Calculated properties

- thallium magnesium trifluoride fluoroperovskite: r²SCAN second-order elastic constant C$_{11}$ 128 GPa, second-order elastic constant C$_{12}$ 56.6 GPa, second-order elastic constant C$_{44}$ 47.3 GPa
- orthorhombic CaAgIn$_2$ (space group Cmcm, orthorhombic): r²SCAN second-order elastic constant C$_{44}$ 38.0 GPa, second-order elastic constant C$_{55}$ 45.1 GPa, second-order elastic constant C$_{66}$ 19.2 GPa
- Sr4Pd3In (space group Pmm2): r²SCAN second-order elastic constant C$_{44}$ 13.4 GPa, second-order elastic constant C$_{55}$ 19.3 GPa, second-order elastic constant C$_{66}$ 19.9 GPa
- tetragonal NbMn$_2$Pd$_9$ (space group P4/mmm, tetragonal): r²SCAN second-order elastic constant C$_{11}$ 228 GPa, second-order elastic constant C$_{12}$ 157 GPa, second-order elastic constant C$_{13}$ 144 GPa, second-order elastic constant C$_{33}$ 222 GPa, second-order elastic constant C$_{44}$ 97.2 GPa, second-order elastic constant C$_{66}$ 99.8 GPa
- orthorhombic YNbRh$_2$Sb$_2$ (space group Pmn2$_1$, orthorhombic): r²SCAN second-order elastic constant C$_{44}$ 59.3 GPa, second-order elastic constant C$_{55}$ 62.3 GPa, second-order elastic constant C$_{66}$ 58.1 GPa
- Ca3Pd3Al8 (space group C2/m): r²SCAN second-order elastic constant C$_{46}$ -6.7 GPa
- monoclinic Mg$_7$In$_3$ (space group C2/m, monoclinic): r²SCAN second-order elastic constant C$_{44}$ 21.7 GPa, second-order elastic constant C$_{55}$ 22.0 GPa, second-order elastic constant C$_{66}$ 21.3 GPa, second-order elastic constant C$_{15}$ -1.8 GPa, second-order elastic constant C$_{25}$ 3.1 GPa, second-order elastic constant C$_{35}$ -0.3 GPa
- monoclinic KEuPdO$_3$ (space group C2/m, monoclinic): r²SCAN second-order elastic constant C$_{11}$ 209 GPa, second-order elastic constant C$_{12}$ 67.5 GPa, second-order elastic constant C$_{13}$ 39.3 GPa, second-order elastic constant C$_{22}$ 266 GPa, second-order elastic constant C$_{23}$ 34.9 GPa, second-order elastic constant C$_{33}$ 86.7 GPa
- BaYMn2O6 (space group C2/m): r²SCAN+U second-order elastic constant C$_{11}$ 236 GPa, second-order elastic constant C$_{12}$ 141 GPa, second-order elastic constant C$_{13}$ 119 GPa, second-order elastic constant C$_{22}$ 254 GPa, second-order elastic constant C$_{23}$ 125 GPa, second-order elastic constant C$_{33}$ 240 GPa
- monoclinic C$_6$H$_6$N$_4$S$_2$ (space group P2$_1$/c, monoclinic): r²SCAN+rVV10 second-order elastic constant C$_{11}$ 27.1 GPa, second-order elastic constant C$_{12}$ 12.5 GPa, second-order elastic constant C$_{13}$ 14.5 GPa, second-order elastic constant C$_{22}$ 25.1 GPa, second-order elastic constant C$_{23}$ 19.8 GPa, second-order elastic constant C$_{33}$ 32.1 GPa
- monoclinic La$_8$In$_3$ (space group C2/m, monoclinic): r²SCAN second-order elastic constant C$_{44}$ 31.9 GPa, second-order elastic constant C$_{55}$ 18.9 GPa, second-order elastic constant C$_{66}$ 25.9 GPa, second-order elastic constant C$_{15}$ 0.3 GPa, second-order elastic constant C$_{25}$ -3.2 GPa, second-order elastic constant C$_{35}$ -0.5 GPa
- tetragonal TiPt$_6$Al (space group P4/mmm, tetragonal): r²SCAN second-order elastic constant C$_{11}$ 359 GPa, second-order elastic constant C$_{12}$ 197 GPa, second-order elastic constant C$_{13}$ 200 GPa, second-order elastic constant C$_{33}$ 357 GPa, second-order elastic constant C$_{44}$ 122 GPa, second-order elastic constant C$_{66}$ 126 GPa
- triclinic Cr$_2$Ti$_5$O$_{13}$ (space group P$\bar{1}$, triclinic): r²SCAN+U second-order elastic constant C$_{44}$ 101 GPa, second-order elastic constant C$_{55}$ 135 GPa, second-order elastic constant C$_{66}$ 122 GPa, second-order elastic constant C$_{14}$ 16.2 GPa, second-order elastic constant C$_{15}$ -25.7 GPa, second-order elastic constant C$_{16}$ 41.1 GPa
- monoclinic VP$_2$O$_7$ (space group P2$_1$, monoclinic): r²SCAN+U second-order elastic constant C$_{11}$ 185 GPa, second-order elastic constant C$_{12}$ 50.0 GPa, second-order elastic constant C$_{13}$ 48.9 GPa, second-order elastic constant C$_{22}$ 111 GPa, second-order elastic constant C$_{23}$ 73.9 GPa, second-order elastic constant C$_{33}$ 110 GPa
- Sr2MgMoN4 (space group Pmmn): r²SCAN (remark: elastically unstable) second-order elastic constant C$_{44}$ -32.6 GPa, second-order elastic constant C$_{55}$ 28.8 GPa, second-order elastic constant C$_{66}$ 58.6 GPa
- monoclinic ScSbS$_3$ (space group P2$_1$/m, monoclinic): r²SCAN+rVV10 second-order elastic constant C$_{44}$ 9.1 GPa, second-order elastic constant C$_{55}$ 12.4 GPa, second-order elastic constant C$_{66}$ 35.8 GPa, second-order elastic constant C$_{15}$ 1.1 GPa, second-order elastic constant C$_{25}$ -0.5 GPa, second-order elastic constant C$_{35}$ -0.5 GPa